First-principles data

Compound & Space group & Case & Theory & Remark & Result \\
\hline
diamond-cubic Ge & Fd-3m & Si on Ge's site next to interstitial H, at the measured lattice, charge 0, spin 1/2, about C3v symmetry, nucleus: Si with 1 H at 1.59 Å and 3 Ge at 2.37 to 2.38 Å, part of the defect, 3.32 Å from the atom with the most spin & PBEsol on HSE06 geometries & this charge is never the stable one; probably depends on the cell's size & Voronoi atomic spin population ρ 0.051 electrons \\
Gd-doped tetragonal (P42/nmc) ZrO$_{2}$ with Gd on 12.5% of cation sites and compensating vacancies on 3.12% of O sites & - & lattice-matched to the polar phase's (111) plane under -2% biaxial strain, own minimum-energy orientation, cation disorder from a single Zr$_{28}$Gd$_{4}$O$_{62}$ SQS & HSE06 on r2SCAN+rVV10 geometries & the same calculation in r2SCAN+rVV10 missed its lab check & energy relative to the antipolar Pbca film -44.7 meV per formula unit \\
V_O with added S near the a-HfO$_{2}$/a-In$_{3}$GaZn$_{2}$O$_{8}$ interface & - & 0.1 angstroms inside the HfO$_{2}$ (amorphous) from interface 1 & TASK & one site in one model; the glass itself may hold the carrier; the defect moves or rebonds away from this site; includes a wider rearrangement of the stack; its depth differs with its charge; the same calculation in HSE06 missed its lab check & defect level (+6/+4) above E$_{V}$ of a-In$_{3}$GaZn$_{2}$O$_{8}$ 0.50 eV; defect level (+4/0) above E$_{V}$ of a-In$_{3}$GaZn$_{2}$O$_{8}$ 0.67 eV \\
reaction TiCl$_{4}$(g) + 3 SiH$_{3}$N(CH$_{3}$)$_{2}$(g) → TiSi(s) + 3 CH$_{3}$NCH$_{2}$(g) + 2 SiCl$_{2}$(g) + 6 H$_{2}$(g), per TiCl$_{4}$ consumed & - & - & RPBE//rev-vdW-DF2 & this method missed its lab check, putting depositions too far uphill & ΔE$_{elec}$ of reaction 6.58 eV; thermodynamic driving force as ΔG of reaction at 200 °C, each gas at 1 bar 1.49 eV; thermodynamic driving force as ΔG of reaction at 300 °C, each gas at 1 bar 0.60 eV; thermodynamic driving force as ΔG of reaction at 400 °C, each gas at 1 bar -0.31 eV \\
a P vacancy near the interface of Al2O3 on In-terminated InP(001) & - & 2.0 Å into the InP from interface 1, the upper cation-terminated (001) face of InP against Al2O3 & HISS & one site in one model; shallow levels aren't counted; includes a wider rearrangement of the stack & lowest-energy charge state with the Fermi level at the InP valence band edge 3 e; q(E$_{F}$ = E$_{CBM}$), InP -1 e \\
rutile GeO$_{2}$ (P42/mnm) with H/(H+O) = 1.04% (7.5×10²⁰ cm⁻³) & - & neutral dopants in a periodic supercell, undoped r2SCAN lattice parameters, without SOC & LAK on r2SCAN geometries & not checked against measurements & rigid-band Fermi level above the CBM of the pristine host at the same electron density 0.874 eV; g(E$_{F}$) of the undoped host in the rigid-band model at equal electron concentration 1.6e+21 per eV per cm³ \\
gallium vacancy near the interface of Al$_{2}$O$_{3}$ with the (110) surface of In$_{0.5}$Ga$_{0.5}$As & - & 1.0 Å into the In$_{0.5}$Ga$_{0.5}$As from interface 1, the upper (110) face of In$_{0.5}$Ga$_{0.5}$As against Al$_{2}$O$_{3}$, site bonded to 3 As + 1 O & r2SCAN meta-GGA & one site in one model; one charge is only metastable; includes a wider rearrangement of the stack; not converged with the cell's size; the same calculation in HSE06 missed its lab check & thermodynamic charge-state transition energy (0/-1) from the valence band top of In$_{0.5}$Ga$_{0.5}$As -0.28 eV; thermodynamic charge-state transition energy (-1/-3) from the valence band top of In$_{0.5}$Ga$_{0.5}$As 0.70 eV \\
the gas-phase abstraction Co(tmeda)Cl2 + OH → Co(CH3N(CH3)CH2CHN(CH3)CH3)Cl2 + H2O & - & tmeda: tetramethylethylenediamine & transition-state theory with Eckart tunneling on PW6B95-D3(BJ)//ωB97X-D3(BJ) & not checked against measurements; spin-contaminated; part of the path wasn't followed, so the barrier may be higher; a far lower saddle may exist & log10(k$_{∞}$/cm³ molecule⁻¹ s⁻¹) at 100 °C -12.7; log10(k$_{∞}$/cm³ molecule⁻¹ s⁻¹) at 200 °C -12.7; log10(k$_{∞}$/cm³ molecule⁻¹ s⁻¹) at 300 °C -12.7; log10(k$_{∞}$/cm³ molecule⁻¹ s⁻¹) at 400 °C -12.6 \\